First-principles data

crystal & symmetry & functional & mean atomic volume [Å^3/atom] \\
\hline
BaPbTe2 & R3m & SCAN & 39.1 \\